Calculated properties

| formula | case | functional | remark | result |
|---|---|---|---|---|
| NH2/NH-terminated β-Si3N4(0001) with 6.0 NH2 nm⁻² and 6.0 NH nm⁻² | C atom (in a molecule with no bond to the surface; bonded to 3 H and N; one of 8 alike) of intact adsorbed Zr(NMe2)4, θ = 0.67 nm⁻² | r2SCAN ΔSCF on r2SCAN+rVV10 geometries | its lab check passed, but had no case like this | C 1s BE (vs. E_vac of the adsorbate-free surface, one-point calibration to experiment) 289.89 eV |
| hydroxyl-terminated α-Al2O3(0001) at a bridging OH coverage of 15.3 nm⁻² | C atom (in CH3AlClO3; bonded to 3 H and O) of the adsorbed product of the step O-AlMeCl* + O3 → O-AlCl(OOOMe)* (earlier: AlMe2Cl monomer binds at O-H and loses Me as CH4), θ = 0.73 nm⁻² | HSE06 ΔSCF on r2SCAN+rVV10 geometries | its lab check passed, but had no case like this; the product may have lower forms | C 1s BE (vs. E_vac of the adsorbate-free surface, one-point calibration to experiment) 290.54 eV |
| pristine Ru(0001) | C atom (bonded to H and 2 C, and to 3 Ru of the surface) of intact adsorbed HfCp2Me2, θ = 0.99 nm⁻² | RPBE ΔSCF on r2SCAN+rVV10 geometries | its lab check passed, but had no case like this; partly dissociated, with a bond stretched by over 18% | C 1s binding energy (referenced to the Fermi level, calibrated to one measured line) 284.89 eV |
| hydroxylated monoclinic HfO2(001), with 7.6 bridging OH per nm² | C atom (bonded to H, N and C; one of 2 alike) of intact adsorbed pyridine, coverage 0.95 per nm² | r2SCAN ΔSCF on r2SCAN+rVV10 geometries | its lab check passed, but had no case like this | C 1s BE (vs. E_vac of the adsorbate-free surface, one-point calibration to experiment) 291.08 eV |
| Ge(100)-(2×1), with one OH and one H on each dimer, and every OH on the same side of the row | C atom (in C4H10AlO; bonded to H, O and 2 C) of the adsorbed product of the step O-H* + AlMe2(OiPr) → O-AlMe(OiPr)* + CH4, coverage 0.78 per nm² | PBEsol ΔSCF on r2SCAN+rVV10 geometries | its lab check passed, but had no case like this; the product may have lower forms | C 1s BE (vs. E_vac of the adsorbate-free surface, one-point calibration to experiment) 290.63 eV |
| bare Ir(111) | C atom (in C5H7O2; bonded to 3 H and C; one of 2 alike) of the adsorbed product of the step Cu(acac)2 → Cu(acac)* + acac*, coverage 0.98 per nm² | PBEsol ΔSCF on r2SCAN+rVV10 geometries | its lab check passed, but had no case like this; the product may have lower forms | C 1s binding energy (referenced to the Fermi level, calibrated to one measured line) 284.73 eV |
| α-cristobalite SiO2(101) with 4.9 single silanols per nm² | C atom (in C8H17N2Ni; bonded to H, N and 2 C; C-N 1.47 Å, C-C 1.52 to 1.53 Å) of the adsorbed product of the step O-H* + Ni(iPr-amd)2 → O-Ni(iPr-amd)* + HiPr-amd (iPr-amd = N,N'-diisopropylacetamidinato), coverage 0.61 per nm² | PBEsol ΔSCF on r2SCAN+rVV10 geometries | its lab check passed, but had no case like this; the product may have lower forms | C 1s BE (vs. E_vac of the adsorbate-free surface, one-point calibration to experiment) 291.41 eV |
| pristine W(110) | C atom (bonded to 2 H, C and Ga, and to W of the surface; one of 3 alike) of intact adsorbed GaEt3, θ = 0.88 nm⁻² | PBEsol ΔSCF on r2SCAN+rVV10 geometries | its lab check passed, but had no case like this; at best metastable, as a reacted form is lower | C 1s binding energy (referenced to the Fermi level, calibrated to one measured line) 283.79 eV |
| bare Cu(111) | C atom (bonded to O and Co, and to Cu of the surface; one of 4 alike) of intact adsorbed Co2(CO)8, coverage 1.14 per nm² | r2SCAN ΔSCF on r2SCAN+rVV10 geometries | its lab check passed, but had no case like this; at best metastable, as a reacted form is lower | C 1s binding energy (referenced to the Fermi level, calibrated to one measured line) 285.82 eV |
| 4H-SiC slab with a bare (11-20) face | C atom (bonded to 3 H and N; one of 8 alike) of intact adsorbed Hf(NMe2)4, θ = 0.93 nm⁻² | r2SCAN ΔSCF on r2SCAN+rVV10 geometries | its lab check passed, but had no case like this; partly dissociated, with a bond stretched by over 18% | C 1s BE (vs. E_vac of the adsorbate-free surface, one-point calibration to experiment) 291.54 eV; C 1s core-level shift with respect to the substrate line 3.73 eV; C 1s XPS shift due to initial-state effects, measured from the substrate's own peak 2.23 eV; C 1s XPS shift due to final-state effects, measured from the substrate's own peak 1.50 eV |
| clean NiSi(010) slab (Miller indices referred to the Pnma cell with b shortest) | C atom (in C2H6Pt; bonded to 3 H and Pt, and to Ni of the surface) of reacted Pt(MeCp)Me3 (split into C2H6Pt (on Ni and Si), C6H7 (on Ni and Si) and CH3 (on Si)), θ = 0.89 nm⁻² | r2SCAN ΔSCF on r2SCAN+rVV10 geometries | its lab check passed, but had no case like this; the thin slab distorts; the surface is metastable, as it has a lower form; other products may be lower | C 1s binding energy (referenced to the Fermi level, calibrated to one measured line) 283.37 eV |
| anatase TiO2(001) hydroxylated to 4.7 terminal OH groups/nm² | C atom (in C6H15O3Ti; bonded to 3 H and C; one of 3 alike) of the adsorbed product of the step O-H* + Ti(OEt)4 → O-Ti(OEt)3* + EtOH, θ = 0.78 nm⁻² | HSE06 ΔSCF on r2SCAN+rVV10 geometries | its lab check passed, but had no case like this; the real surface's full reconstruction is left out; the product may have lower forms | C 1s BE (vs. E_vac of the adsorbate-free surface, one-point calibration to experiment) 290.28 eV |